## monoclinic ordered Mg₂Zr₀.₅Ti₀.₅O₄ in C2/m
rigid-ion Morse (force field) results
G_Hill: 63.44 GPa
Hill-averaged Young's modulus: 166.2 GPa
VRH Poisson's ratio: 0.310
v_L (polycrystal): 7.837 km s⁻¹
transverse acoustic velocity v_T in polycrystalline form: 4.113 km s⁻¹
θ_D^el: 606.3 K

## rhombohedral MgNi₄S₆ in R3̄
PET-OMat-S (machine-learned potential) results
G_Hill: 29.76 GPa
Hill-averaged Young's modulus: 81.56 GPa
elastic tensor component C11: 150.7 GPa
elastic tensor component C12: 81.69 GPa
elastic tensor component C13: 79.35 GPa
elastic tensor component C33: 160.8 GPa

## orthorhombic CrMnTe₂ in Pnnm
PET-OMat-S (machine-learned potential) results
G_Hill: 18.19 GPa
Hill-averaged Young's modulus: 47.64 GPa
VRH Poisson's ratio: 0.309
v_L (polycrystal): 3.195 km s⁻¹
transverse acoustic velocity v_T in polycrystalline form: 1.679 km s⁻¹
θ_D^el: 195.7 K

## rhombohedral Hf₂CAs in R3̄m
PET-OMAD-S (machine-learned potential) results
G_Hill: 100.3 GPa
Hill-averaged Young's modulus: 251.3 GPa
elastic tensor component C11: 291.8 GPa
elastic tensor component C12: 94.04 GPa
elastic tensor component C13: 116.2 GPa
elastic tensor component C33: 289.6 GPa